DFT results

compound & case & method & remark & result \\
\hline
C GB diffusion in fcc Ir (along the Σ3(111)[1$\bar{1}$0] STGB) & - & DFT (r2SCAN) & this method missed its lab check & E$_{m}$ of interstitial C along [1$\bar{1}$0] 1.20 eV; E$_{m}$ of interstitial C along [11$\bar{2}$] 1.20 eV \\
C diffusion along the coincidence interface of Cu(111) with two sheets of graphene & surface cell ratio 12:13, relative rotation 16.1°, residual graphene strain -1.5% / -1.5% & r2SCAN+rVV10 & the same calculation in r2SCAN missed its lab check; an idealized interface & E$_{m}$ of interstitial C along [$\bar{1}$01] 0.36 eV; E$_{m}$ of interstitial C along [1$\bar{2}$1] 0.36 eV \\